DFT results

At the r2SCAN+rVV10 level, the reaction RuCpEt(CO)2 → Ru(C5H5)(CO)2* + Et* (RuCpEt(CO)2 = dicarbonyl(cyclopentadienyl)(ethyl)ruthenium) on bare TaN(100), cubic phase, distorted (1.54 nm² cell) (remark: this method missed its lab check on barriers; a structure isn't fully relaxed; the ideal slab's distortion is peculiar to this cell) shows an activation energy Ea referenced to the adsorbed state of 0.58 eV and a transition-state energy relative to the separated reactants of -2.40 eV.

At the HSE06-D3(BJ)//r2SCAN+rVV10 level, the reaction Ru(CO)3(chd·H)* + H2 → RuH(CO)3(chd·H)* + H* (with that H on an atom that held the fragment) on amorphous TiO2 with 4.1 OH per nm², carrying the product of O-H* + Ru(chd)(CO)3 → O-Ru(CO)3(chd·H)* (1.46 nm² cell) (remark: not checked against measurements; one patch of a glass that a learned potential made; the saddle may be that of another motion) shows an activation energy Ea referenced to the adsorbed state of 1.30 eV and a transition-state energy relative to the separated reactants of 1.15 eV.

At the optB88-vdW//r2SCAN+rVV10 level, the reaction Mo(cht)(CO)2* + H2 → Mo(cht)(CO)2(H2) (which leaves the surface) on AlN(0001), with NH2 on three in four of the top Al atoms and NH3 on the rest, carrying the product of Mo(cht)(CO)3 → Mo(cht)(CO)2* + CO (1.00 nm² cell) (remark: not checked against measurements; a higher saddle may lie on the way; an unconfirmed saddle; the polar slab has an unscreened field) shows an activation energy Ea referenced to the adsorbed state of 0.67 eV and a transition-state energy relative to the separated reactants of 0.55 eV.

According to RPBE//r2SCAN+rVV10, the reaction Mn(EtCp)2 → Mn(EtCp)* + EtCp* (Mn(EtCp)2 = bis(ethylcyclopentadienyl)manganese) on clean Cu(111) (0.88 nm² cell) (remark: r2SCAN+rVV10 missed its lab check on barriers; crowded by its periodic images; includes a change of spin, on which the methods differ by about 1 eV) has an activation energy Ea referenced to the adsorbed state of 1.78 eV.

At the r2SCAN+rVV10 level, the reaction C6H6N* + H2O → aniline + OH* at a full inhibitor layer of aniline (bound by aniline → C6H6N* + ½ H2; 2.7 per nm²) on clean W(110) (1.48 nm² cell) (remark: this method missed its lab check on layers' densities and losses) shows an activation energy Ea referenced to the adsorbed state of 0.43 eV, a transition-state energy relative to the separated reactants of 0.01 eV, a reaction energy from the separated reactants to the adsorbed products of -0.98 eV, a reaction energy including product desorption, relative to the separated reactants of 1.65 eV and an E_des of the gaseous product of 2.63 eV.

According to HSE06-D3(BJ)//r2SCAN+rVV10, the reaction N-H* + Ru(dmbd)(CO)3 → N-Ru(CO)3(dmbd·H)* (Ru(dmbd)(CO)3 = tricarbonyl(2,3-dimethylbutadiene)ruthenium) on NH2/H-terminated Si(100)-(2×1) (one of each per dimer, all NH2 on the same side of the dimer row) (1.18 nm² cell) (remark: r2SCAN+rVV10 missed its lab check on barriers; a lower path may exist) has an activation energy Ea referenced to the adsorbed state of 1.68 eV and a transition-state energy relative to the separated reactants of 1.00 eV.

At the HSE06-D3(BJ)//r2SCAN+rVV10 level, the reaction Ru(acac)(CO)2* + H2 → RuH(CO)2* + Hacac on Cu2O(100) with 5.6 bridging OH per nm² (a model of copper's native oxide), carrying the product of O-H* + Ru(acac)2(CO)2 → O-Ru(acac)(CO)2* + Hacac (1.43 nm² cell) (remark: not checked against measurements; a lower path may exist; the precursor's own reaction is doubtful; the reference surface relaxed to a lower form; the surface rearranged as it relaxed) shows an activation energy Ea referenced to the adsorbed state of 1.41 eV and a transition-state energy relative to the separated reactants of 0.45 eV.

At the HSE06-D3(BJ)//r2SCAN+rVV10 level, the reaction O-H* + Hf(OiPr)4 → O-Hf(OiPr)3* + iPrOH (Hf(OiPr)4 = tetraisopropoxohafnium) at a full inhibitor layer of aniline (bound by aniline + OH* → C6H6N* + H2O; 4.2 per nm²) on a-HfO2 with a surface OH coverage of 6.7 per nm² (1.19 nm² cell) (remark: not checked against measurements; a surface atom is drawn up, over an unknown barrier; an unconfirmed saddle; crowded by its periodic images; one patch of a glass that a learned potential made) shows an activation energy Ea referenced to the adsorbed state of 1.90 eV.

According to rev-vdW-DF2//r2SCAN+rVV10, the reaction N-H* + Hf(OtBu)4 → N-Hf(OtBu)3* + tBuOH (Hf(OtBu)4 = tetrakis(tert-butoxo)hafnium) on NH2/OH/NH-terminated amorphous Si2N2O (1.7, 3.4 and 3.4 groups/nm², respectively) (1.18 nm² cell) (remark: r2SCAN+rVV10 missed its lab check on barriers; a lower, reacted state exists; crowded by its periodic images; its edge-sharing tetrahedra may be unusually reactive; one patch of a glass that a learned potential made; the slab has a lower form) has an activation energy Ea referenced to the adsorbed state of 0.64 eV.

According to RPBE//r2SCAN+rVV10, the reaction N-H* + HfCp(NMe2)3 → N-Hf(NMe2)3* + CpH (HfCp(NMe2)3 = (cyclopentadienyl)tris(dimethylamido)hafnium) on TiN(111) capped with a complete NH layer in place of the next N layer (0.93 nm² cell) (remark: r2SCAN+rVV10 missed its lab check on barriers; crowded by its periodic images) has an activation energy Ea referenced to the adsorbed state of 2.81 eV and a transition-state energy relative to the separated reactants of 3.50 eV.

According to RPBE//r2SCAN+rVV10, the reaction HfCp2Me2 → C12H15Hf* + H* (by C-H scission; HfCp2Me2 = bis(cyclopentadienyl)dimethylhafnium) on clean Mo(110) (1.12 nm² cell) (remark: r2SCAN+rVV10 missed its lab check on barriers; a lower path may exist; other bonds change too; the adsorbed molecule has a nearly broken bond; the saddle may be that of another motion) has an activation energy Ea referenced to the adsorbed state of 0.08 eV.

At the optB88-vdW//r2SCAN+rVV10 level, the reaction Ru(PhEt)(Et-chd) → Ru(PhEt)* + Et-chd (Ru(PhEt)(Et-chd) = (1-ethyl-1,4-cyclohexadiene)(ethylbenzene)ruthenium) on Si-CH3-terminated amorphous SiO2 (4.1 groups per nm²) (1.45 nm² cell) (remark: r2SCAN+rVV10 missed its lab check on barriers; a lower path may exist; from a constrained structure, not a true saddle; may include the release of crowding strain; one patch of a glass that a learned potential made; the slab may have a lower form) shows an activation energy Ea referenced to the adsorbed state of 2.85 eV and a transition-state energy relative to the separated reactants of 1.85 eV.